Formula; Case; Theory; Remark; Initial-state adsorption energy E_ads (negative values indicate binding) [eV]; Reaction energy from the separated reactants to the separated products [eV]; ΔE (separated reactants → separated products, best site) [eV]; ΔE from separated reactants to adsorbed products, prior to desorption [eV]; Energy of the desorbed gaseous product relative to its adsorbed state [eV]
a-HfO2 surface, OH coverage 6.7 nm⁻²; etch step *Hf + *OH + HBr(g) → *Hf-Br + H2O(g) (HBr turning OH into H2O), cell area 1.19 nm²; HSE06-D3(BJ)//r2SCAN+rVV10; "not checked against measurements; one patch of a glass that a learned potential made"; -0.58; -0.80; -0.89; -1.35; 0.55